Computed values

HSE06 run on (100)-oriented La4CoBi2 surface in I4/mmm, no. 139, 12.4 Å film (remark: doubtful: it includes the strain energy of another functional's geometry) finished: surface energy = 0.71 J m⁻²
SevenNet-l3i5 (machine-learned potential) run on (100)-oriented HfNb4N5 surface in I4/m, no. 87, 14.1 Å film finished: surface energy = 1.37 J m⁻²
r2SCAN run on (11-20)-oriented Au2In2SnBi surface in R3m, no. 160, 4.6 Å film finished: surface energy = 0.53 J m⁻²
vdW-DF-C09 run on (010)-oriented Y6AuSe5 surface in C2/m, no. 12, 18.2 Å film (remark: doubtful: it includes the strain energy of another functional's geometry) finished: surface energy = 1.21 J m⁻²